Q: What does transition-state theory on r2SCAN+rVV10 give for the reaction O-H* + Si2Cl6 → O-Si(SiCl3)Cl2* + HCl on methylated amorphous SiO2 as a model for SiOCH, with 2.8 Si–CH3 nm⁻² and 1.4 OH nm⁻² (1.45 nm² cell, gas at 10 Pa) (remark: this method missed its lab check on sticking probabilities; one patch of a glass that a learned potential made; the slab may have a lower form)?
A: The activation energy for reaction out of the adsorbed state from the Arrhenius equation at 250 °C is 0.77 eV, the log10 of the frequency factor for reaction of the adsorbed molecule in s⁻¹ at 250 °C is 11.0, the log10 of the rate constant from the adsorbed state in s⁻¹ at 250 °C is 3.6, the log k_b (base 10, backward reaction, s⁻¹) at 250 °C is 0.9 and the lg of the reactive collision probability at the surface at 250 °C is -9.2.